BEEF-vdW + harmonic transition-state theory on rescaled rev-vdW-DF2 geometries and vibrations gives H migration toward the Sc-terminated (010) face of ScSi from below (axes c < a < b, the most weakly bound atom of an adsorbed layer of 10.3 H atoms/nm² (6 per cell), with the others left on the surface, from its most stable site 2.15 to 4.3 Å deep to that up to 2.15 Å deep, no tunneling) (remark: not checked against measurements) a common logarithm of the first-order rate constant (s⁻¹) at 200 °C of 3.7, a common logarithm of the first-order rate constant (s⁻¹) at 300 °C of 5.3 and a common logarithm of the first-order rate constant (s⁻¹) at 400 °C of 6.5.
r2SCAN+rVV10 + harmonic transition-state theory on rescaled rev-vdW-DF2 geometries and vibrations gives outward migration of N at the Si-terminated (011) surface of MnP-type RhSi (with b < a < c, 5.1 N/nm² adsorbed layer (4 per cell), its most weakly bound atom going from the lowest-energy site at depths up to 2.15 Å to the lowest-energy site on the surface, the rest of the layer staying on the surface) (remark: not checked against measurements; the saddle leads to a state with another adatom moved) a common logarithm of the first-order rate constant (s⁻¹) at 200 °C of 1.1, a common logarithm of the first-order rate constant (s⁻¹) at 300 °C of 3.2 and a common logarithm of the first-order rate constant (s⁻¹) at 400 °C of 4.7.
r2SCAN+rVV10 + harmonic transition-state theory on rescaled rev-vdW-DF2 geometries and vibrations gives outward diffusion of F at the Si/Ti-terminated TiSi(210) surface (axes b < c < a, 1.0 F atoms/nm², from its most stable site up to 2.15 Å deep to that on the surface) (remark: not checked against measurements; a host atom moved far off its site) a common logarithm of the first-order rate constant (s⁻¹) at 200 °C of 8.5, a common logarithm of the first-order rate constant (s⁻¹) at 300 °C of 9.3 and a common logarithm of the first-order rate constant (s⁻¹) at 400 °C of 9.8.
BEEF-vdW + harmonic transition-state theory on rescaled rev-vdW-DF2 geometries and vibrations gives outward diffusion of N at the stepped Ru(10-15) surface (the most weakly bound atom of an adsorbed layer of 9.9 N atoms/nm² (10 per cell), with the others left on the surface, from its most stable site 2.15 to 4.3 Å deep to that up to 2.15 Å deep) (remark: not checked against measurements) a common logarithm of the first-order rate constant (s⁻¹) at 200 °C of 2.8, a common logarithm of the first-order rate constant (s⁻¹) at 300 °C of 4.5 and a common logarithm of the first-order rate constant (s⁻¹) at 400 °C of 5.8.
BEEF-vdW + harmonic transition-state theory on rescaled rev-vdW-DF2 geometries and vibrations gives near-surface P diffusion into the Al-terminated Al3Ti(110) slab (1.4 phosphorus atoms nm⁻², surface to subsurface (depth ≤ 2.15 Å), most stable site in each region) (remark: not checked against measurements; the saddle leads to a state with a displaced host atom) a common logarithm of the first-order rate constant (s⁻¹) at 200 °C of -8.9, a common logarithm of the first-order rate constant (s⁻¹) at 300 °C of -5.2 and a common logarithm of the first-order rate constant (s⁻¹) at 400 °C of -2.5.
RPBE + harmonic transition-state theory on rescaled rev-vdW-DF2 geometries and vibrations gives inward diffusion of O at the Ti(0001) surface (1.9 O atoms/nm², from its most stable site on the surface to that up to 2.15 Å deep) (remark: the same calculation in rev-vdW-DF2 missed its lab check; magnetic, but relaxed without spin) a common logarithm of the first-order rate constant (s⁻¹) at 200 °C of -6.6, a common logarithm of the first-order rate constant (s⁻¹) at 300 °C of -3.2 and a common logarithm of the first-order rate constant (s⁻¹) at 400 °C of -0.7.